Simulation summary

[CCSD(T)//PBE0-D3(BJ)] the gas-phase reaction SiH3(NiPr2) → SiH2 + HNiPr2 (remark: not checked against measurements): reaction enthalpy change, ΔH_rxn (298 K) = 261.0 kJ/mol
[rev-vdW-DF2//r2SCAN+rVV10] bare Mo(110) surface, tricarbonyl(trimethylenemethane)ruthenium adsorbed on a full inhibitor layer of pyridine (bound by pyridine → C5H4N* + ½ H2; 4.6 per nm²), less one molecule per cell,, supercell area of 1.54 nm² (remark: not checked against measurements): energy of molecular adsorption, with negative values meaning bound = -0.44 eV
[LAK ΔSCF on r2SCAN geometries] monoclinic-phase HfO2(010) capacitor with W(110) electrodes and 5.6 excess O atoms per nm², W atom (bonded to 14 W at 2.69 to 3.18 Å; 4.4 Å into the electrode from the electrode's outer plane) in a stack (remark: atoms' shifts narrowly missed their lab check; one small model of the interface): binding energy of the tungsten 4f7/2 core level from the Fermi energy, calibrated using one experimental line = 31.15 eV, W 4f core-level shift relative to the mean binding energy inside the electrode = 0.00 eV
[DFT-PBEsol] perovskite phase of SrSnO3, coherently strained (110) film, biaxial ε∥ = 0%, P-1 symmetry (remark: not checked against measurements; functionals give different space groups): lowest zone-centre optical mode frequency (20-atom cell, LO–TO splitting neglected) = 94 cm⁻¹, highest zone-centre optical phonon frequency in the 20-atom cell without LO-TO splitting = 712 cm⁻¹
[CCSD(T)//PBE0-D3(BJ)] gas-phase reaction SiF3N(CH3)2 → SiF3N(CH2)(CH3) + H (remark: not checked against measurements): molar enthalpy of reaction at 298 K = 393.4 kJ/mol
[HSE06 on r2SCAN geometries] low-density a-InGaZnO4 model with ρ = 5.53 g·cm⁻³, In atom (neighbours O at 2.05, 2.09, 2.16 and 2.21 Å; nearest metal Ga at 3.13 Å; 2.09 Å from the defect) at an O vacancy (charge +1; the missing O was bonded to 1 In, 1 Ga and 1 Zn; nearest metals Ga at 1.9 Å, In at 2.1 Å, Zn at 2.7 Å, Zn at 2.8 Å and Zn at 3.4 Å) (remark: a learned potential made the glass; it may ionize in a larger cell; this form is never the stable one in HSE06): atomic s spin population ρs in the PAW sphere = 0.037 electrons, p-electron spin moment of the atom within its PAW sphere = 0.023 electrons, nd↑ − nd↓ in the atom's PAW sphere = 0.009 electrons
[RPBE//rev-vdW-DF2] formation of SiF* and an adsorbed hydrogen atom from SiHF* on silicon-terminated C49-type TiSi2(021) (Miller indices for a < c < b) (remark: not checked against measurements): reaction energy with each species adsorbed separately = -0.40 eV
[DFT-r2SCAN] layered hexagonal (held flat) AlN with Dy on 33.3% of the cation sites, stress-free, one quasi-random Al32Dy16N48 cell (remark: the same calculation in HSE06 missed its lab check; 4f levels left out): theoretical Eg (counting any defect levels) = 1.76 eV